Relaxed structures from a DFT study of these cases:
- the reaction Sn(HCOO)3* + F* + HCOOH(g) → Sn(HCOO)4* + HF(g) at a top Sn atom (originally bonded to 5 O and 1 F) on fluorinated rutile SnO2(110), with 9.3 F per nm²
- the reaction Sn(HCOO)4* → Sn vacancy + Sn(HCOO)4(g) at a top Sn atom (originally bonded to 5 O and 1 F) on fluorinated rutile SnO2(110), with 9.3 F per nm²
- the reaction Sn* + 4 F* → Sn vacancy + SnF4(g) at a top Sn atom (originally bonded to 5 O and 1 F) on fluorinated rutile SnO2(110), with 9.3 F per nm²
- the reaction Sn* + 4 F* + 4 HCOOH(g) → Sn vacancy + Sn(HCOO)4(g) + 4 HF(g) at a top Sn atom (originally bonded to 5 O and 1 F) on fluorinated rutile SnO2(110), with 9.3 F per nm²
- a top Sn atom (originally bonded to 5 O and 1 F) carrying 3 HCOO (the surface has 3 F fewer) on fluorinated rutile SnO2(110), with 9.3 F per nm²
- a top Sn atom (originally bonded to 5 O and 1 F) carrying 4 HCOO (the surface has 4 F fewer) on fluorinated rutile SnO2(110), with 9.3 F per nm²

They can include metastable forms and reference structures, such as a clean host or a free molecule. Learned potentials proposed many of the starting structures, and made any amorphous part.

A slab (C4F20H4O92Sn48), relaxed in r2SCAN+rVV10 with the first 78 atoms held:
168
Lattice="11.7086 0 0 4.0184 10.9974 0 0 0 35" pbc="T T F"
F 2.622 1.834 6.001
F 5.241 3.667 6.001
F 7.865 5.499 6.001
F 10.487 7.33 6.001
F 13.108 9.16 6
F 4.019 10.996 6
F 7.162 0.92 6.77
F 9.783 2.751 6.77
F 12.404 4.586 6.769
F 3.317 6.419 6.77
F 5.939 8.251 6.77
F 8.559 10.085 6.769
Sn 11.705 0.003 7.896
Sn 2.618 1.837 7.897
Sn 5.239 3.67 7.898
Sn 7.86 5.502 7.898
Sn 10.481 7.336 7.897
Sn 13.102 9.168 7.897
O 9.626 0.187 8.003
O 4.697 1.655 8.011
O 12.247 2.02 8.004
O 7.318 3.487 8.01
O 3.159 3.853 8.006
O 9.939 5.321 8.011
O 5.781 5.686 8.006
O 12.56 7.154 8.012
O 8.402 7.519 8.005
O 3.473 8.987 8.01
O 11.023 9.352 8.005
O 6.094 10.82 8.011
Sn 5.851 0.004 8.1
Sn 8.472 1.837 8.101
Sn 11.093 3.67 8.098
Sn 13.714 5.503 8.1
Sn 4.627 7.336 8.1
Sn 7.248 9.169 8.099
O 7.161 0.921 9.353
O 9.782 2.755 9.352
O 12.402 4.587 9.352
O 3.316 6.42 9.352
O 5.937 8.254 9.352
O 8.558 10.087 9.352
O 11.704 0.006 9.982
O 2.617 1.838 9.983
O 5.239 3.671 9.983
O 7.86 5.503 9.983
O 10.481 7.336 9.983
O 13.102 9.17 9.983
Sn 1.308 0.92 11.277
Sn 3.929 2.753 11.277
Sn 6.55 4.586 11.278
Sn 9.171 6.419 11.278
Sn 11.792 8.252 11.277
Sn 14.413 10.085 11.277
O 9.217 0.772 11.363
Sn 7.162 0.921 11.416
O 5.106 1.071 11.364
O 11.839 2.604 11.364
Sn 9.783 2.753 11.415
O 7.727 2.903 11.363
O 2.751 4.437 11.364
Sn 12.404 4.586 11.414
O 10.348 4.736 11.364
O 5.373 6.27 11.362
Sn 3.317 6.42 11.415
O 12.969 6.569 11.362
O 7.994 8.103 11.363
Sn 5.938 8.252 11.415
O 3.882 8.402 11.363
O 10.614 9.936 11.362
Sn 8.559 10.085 11.415
O 6.503 10.235 11.362
O 11.706 0.004 12.594
O 2.618 1.837 12.595
O 5.239 3.671 12.595
O 7.86 5.504 12.595
O 10.482 7.336 12.595
O 13.102 9.169 12.594
O 7.17 0.909 13.4
O 9.786 2.731 13.455
O 12.414 4.576 13.457
O 3.307 6.423 13.46
O 5.925 8.267 13.459
O 8.561 10.11 13.46
Sn 2.639 1.848 14.63
Sn 5.258 3.673 14.645
Sn 7.847 5.509 14.631
Sn 13.086 9.173 14.649
Sn 4.021 10.996 14.629
O 9.67 0.141 14.685
O 4.677 1.705 14.696
O 12.296 1.987 14.731
O 7.296 3.529 14.66
O 3.196 3.831 14.735
O 9.909 5.34 14.683
O 5.78 5.662 14.678
O 12.527 7.177 14.718
Sn 10.47 7.317 14.65
O 8.418 7.495 14.663
O 3.442 9.014 14.706
O 11.032 9.285 14.694
O 6.085 10.866 14.714
Sn 5.89 0.02 14.761
Sn 8.445 1.809 14.768
Sn 11.088 3.661 14.751
Sn 13.71 5.506 14.775
Sn 4.618 7.342 14.779
Sn 7.253 9.175 14.752
O 7.173 0.899 15.987
O 9.799 2.712 16.043
O 12.404 4.562 16.071
O 3.294 6.438 16.083
O 5.933 8.282 16.08
O 8.566 10.101 16.061
O 2.731 1.837 16.74
O 7.788 5.543 16.658
O 10.405 7.277 16.738
O 13.057 9.175 16.726
O 4.051 10.985 16.696
O 5.283 3.718 16.761
H 7.216 0.782 17.865
Sn 1.344 0.918 17.907
F 7.762 3.05 17.866
Sn 3.935 2.885 17.982
O 10.314 4.645 18.03
Sn 9.105 6.318 18.022
Sn 11.723 8.242 17.968
Sn 14.375 10.13 17.963
O 11.897 2.55 18.134
Sn 9.813 2.654 18.079
O 2.73 4.467 18.099
Sn 12.366 4.594 18.145
Sn 6.515 4.729 18.056
O 5.29 6.326 18.096
O 12.89 6.6 18.056
O 7.955 8.044 18.132
O 3.824 8.492 18.071
Sn 8.588 9.947 18.081
O 6.563 10.297 18.08
O 5.21 1.086 18.227
Sn 3.237 6.502 18.16
Sn 5.892 8.292 18.162
O 9.365 0.768 18.26
O 10.508 9.73 18.341
C 6.476 0.996 18.629
F 2.661 1.858 19.28
O 7.865 5.433 19.307
F 10.491 7.149 19.326
F 13.094 9.122 19.291
F 4.174 10.969 19.293
O 5.26 3.588 19.412
O 6.825 1.229 19.807
O 9.217 2.841 20.086
F 12.279 4.563 20.065
F 3.233 6.48 20.073
F 5.914 8.463 20.077
O 8.537 10.401 20.176
C 8.727 3.714 20.834
C 3.855 0.129 20.94
Sn 5.85 2.545 21.04
H 9.33 4.565 21.162
H 6.902 10.773 21.31
O 4.218 1.269 21.378
O 7.578 3.622 21.384
O 5.018 3.672 22.63
O 6.253 1.924 23.1
C 5.555 2.899 23.483
H 5.404 3.09 24.547

A slab (C4F20H4O92Sn48), relaxed in r2SCAN+rVV10 with the first 78 atoms held:
168
Lattice="11.7086 0 0 4.0184 10.9974 0 0 0 35" pbc="T T F"
F 2.622 1.834 6.001
F 5.241 3.667 6.001
F 7.865 5.499 6.001
F 10.487 7.33 6.001
F 13.108 9.16 6
F 4.019 10.996 6
F 7.162 0.92 6.77
F 9.783 2.751 6.77
F 12.404 4.586 6.769
F 3.317 6.419 6.77
F 5.939 8.251 6.77
F 8.559 10.085 6.769
Sn 11.705 0.003 7.896
Sn 2.618 1.837 7.897
Sn 5.239 3.67 7.898
Sn 7.86 5.502 7.898
Sn 10.481 7.336 7.897
Sn 13.102 9.168 7.897
O 9.626 0.187 8.003
O 4.697 1.655 8.011
O 12.247 2.02 8.004
O 7.318 3.487 8.01
O 3.159 3.853 8.006
O 9.939 5.321 8.011
O 5.781 5.686 8.006
O 12.56 7.154 8.012
O 8.402 7.519 8.005
O 3.473 8.987 8.01
O 11.023 9.352 8.005
O 6.094 10.82 8.011
Sn 5.851 0.004 8.1
Sn 8.472 1.837 8.101
Sn 11.093 3.67 8.098
Sn 13.714 5.503 8.1
Sn 4.627 7.336 8.1
Sn 7.248 9.169 8.099
O 7.161 0.921 9.353
O 9.782 2.755 9.352
O 12.402 4.587 9.352
O 3.316 6.42 9.352
O 5.937 8.254 9.352
O 8.558 10.087 9.352
O 11.704 0.006 9.982
O 2.617 1.838 9.983
O 5.239 3.671 9.983
O 7.86 5.503 9.983
O 10.481 7.336 9.983
O 13.102 9.17 9.983
Sn 1.308 0.92 11.277
Sn 3.929 2.753 11.277
Sn 6.55 4.586 11.278
Sn 9.171 6.419 11.278
Sn 11.792 8.252 11.277
Sn 14.413 10.085 11.277
O 9.217 0.772 11.363
Sn 7.162 0.921 11.416
O 5.106 1.071 11.364
O 11.839 2.604 11.364
Sn 9.783 2.753 11.415
O 7.727 2.903 11.363
O 2.751 4.437 11.364
Sn 12.404 4.586 11.414
O 10.348 4.736 11.364
O 5.373 6.27 11.362
Sn 3.317 6.42 11.415
O 12.969 6.569 11.362
O 7.994 8.103 11.363
Sn 5.938 8.252 11.415
O 3.882 8.402 11.363
O 10.614 9.936 11.362
Sn 8.559 10.085 11.415
O 6.503 10.235 11.362
O 11.706 0.004 12.594
O 2.618 1.837 12.595
O 5.239 3.671 12.595
O 7.86 5.504 12.595
O 10.482 7.336 12.595
O 13.102 9.169 12.594
O 7.155 0.907 13.401
O 9.778 2.734 13.444
O 12.413 4.587 13.455
O 3.312 6.414 13.461
O 5.937 8.262 13.458
O 8.573 10.098 13.466
Sn 2.631 1.84 14.627
Sn 5.252 3.669 14.64
Sn 7.847 5.508 14.645
Sn 10.484 7.32 14.636
Sn 4.018 10.994 14.635
O 9.669 0.145 14.676
O 4.668 1.698 14.686
Sn 8.428 1.805 14.747
O 12.286 1.985 14.718
O 7.298 3.537 14.663
Sn 11.089 3.661 14.728
O 3.183 3.825 14.728
O 9.905 5.341 14.691
O 5.793 5.661 14.685
O 12.543 7.183 14.712
O 8.425 7.487 14.703
O 3.449 9.013 14.702
Sn 13.096 9.178 14.656
O 11.043 9.289 14.7
O 6.077 10.858 14.709
Sn 5.893 0.024 14.792
Sn 13.711 5.503 14.789
Sn 4.625 7.339 14.771
Sn 7.259 9.177 14.758
O 7.18 0.918 16.012
O 9.785 2.716 16.002
O 12.366 4.576 16.074
O 3.312 6.432 16.082
O 5.94 8.265 16.074
O 8.565 10.105 16.067
O 2.684 1.826 16.726
O 5.267 3.69 16.714
O 7.815 5.512 16.722
O 10.479 7.267 16.709
O 13.089 9.2 16.743
O 4.029 10.99 16.714
Sn 1.325 0.916 17.937
Sn 3.908 2.872 17.94
Sn 9.697 2.669 17.994
O 2.698 4.454 18.04
Sn 9.157 6.37 17.954
Sn 11.762 8.249 17.976
Sn 14.397 10.126 18.012
O 11.829 2.554 18.135
Sn 6.547 4.581 18.066
O 10.277 4.668 18.128
O 5.366 6.255 18.104
O 12.918 6.601 18.076
O 7.994 8.039 18.096
O 3.846 8.454 18.09
Sn 8.604 9.98 18.096
O 6.558 10.273 18.056
H 7.222 0.803 18.246
O 5.182 1.116 18.218
Sn 12.345 4.588 18.159
Sn 3.284 6.453 18.154
Sn 5.921 8.257 18.151
O 7.804 3.091 18.305
O 10.524 9.706 18.316
O 9.421 0.78 18.442
C 6.374 1.109 18.847
F 2.655 1.819 19.272
F 10.484 7.142 19.314
F 13.122 9.11 19.324
F 4.211 10.919 19.326
O 5.149 3.652 19.351
F 7.832 5.655 19.358
O 6.479 1.364 20.047
F 12.344 4.586 20.079
F 3.282 6.398 20.078
F 5.966 8.375 20.069
O 8.478 10.275 20.162
Sn 5.257 2.722 21.181
C 7.974 10.791 21.185
O 3.226 3.423 21.379
O 7.335 3.513 21.463
O 4.171 0.95 21.639
H 7.289 10.17 21.777
C 3.617 4.488 21.943
O 4.846 4.624 22.194
H 2.894 5.26 22.206
C 7.375 2.878 22.537
O 6.375 2.171 22.899
H 8.256 2.912 23.183
